Calculations on a Ca substitutional on Ga next to the Ga vacancy in wurtzite gallium nitride (space group P6_3mc) (spin magnetic moments of 1 and 2 μB in charge states -1 and -2, respectively, metastable in charge state -2) with HISS (remark: one charge is never the lowest (negative U); the pair isn't bound at some charges; such values missed their lab check) yield an emission FWHM at 0 K for hole capture in charge state -2 of 0.45 eV.
Calculations on a C substitutional on O next to a Sn substitutional on Hf in baddeleyite-type hafnium oxide (O site with Hf coordination number 3 and average bond distance 2.08 Å, supercell moment 0 μB for charge +2, 1 μB for charge +1, metastable atomic arrangement for charge +1) with DD-r²SCAN (remark: it has rearranged away from the named sites; one charge is never the lowest (negative U); the host also self-traps holes; such values missed their lab check) yield an emission FWHM at 0 K for hole capture in charge state +1 of 0.49 eV.
Calculations on an Ir substitutional on Zr in baddeleyite (zirconia) (total magnetic moment 1 μB for q = -2 and 0 μB for q = -3) with r²SCAN (remark: one charge is never the lowest (negative U); the host also self-traps holes; such values missed their lab check) yield an emission FWHM at 0 K for hole capture in charge state -3 of 0.48 eV.
Calculations on a C substitutional on O in ordered Hf0.5Zr0.5O2 (space group Pc) (O site, CN = 1 Hf + 2 Zr, ⟨d⟩ = 2.11 Å, M = 1 μB (q = +1) and 0 μB (q = 0), metastable geometry for q = +1) with HSE06 (remark: one charge is never the lowest (negative U); the host also self-traps holes; such values missed their lab check) yield an emission FWHM at 0 K for hole capture in charge state 0 of 0.52 eV.
Calculations on C on Si's site next to Sb on Si's site in diamond cubic Si (space group Fd-3m) (net spin 1 μB at charge 0 and 0 μB at charge -1) with HSE06 (remark: such values missed their lab check) yield an emission FWHM at 0 K for hole capture in charge state -1 of 0.17 eV.
With DD-r²SCAN, we obtain for Mg on Si's site next to interstitial F in 4H-SiC (space group P63mc) (on the hexagonal site of Si, net spin 1 μB at charge -2 and 0 μB at charge -3) (remark: one charge is never the lowest (negative U); the pair isn't bound at some charges; such values missed their lab check) an emission FWHM at 0 K for hole capture in charge state -3 of 0.42 eV.
With HISS, we obtain for a C substitutional on O next to the O vacancy in β-gallium oxide (3-fold Ga-coordinated O site (mean distance 1.91 Å) and 4-fold Ga-coordinated O site (mean distance 2.01 Å), total magnetic moment 1 μB for q = -1 and 0 μB for q = -2, metastable configuration for q = -2) (remark: one charge is never the lowest (negative U); the host also self-traps holes; such values missed their lab check) an emission FWHM at 0 K for hole capture in charge state -2 of 0.51 eV.
With DD-r²SCAN, we obtain for a S substitutional on N next to the Al vacancy in wurtzite aluminum nitride (space group P6_3mc) (total magnetic moment 1 μB for q = -1 and 0 μB for q = -2) (remark: such values missed their lab check) a PL FWHM (0 K, electron capture, initial charge -1) of 0.58 eV and an emission FWHM at 0 K for hole capture in charge state -2 of 0.57 eV.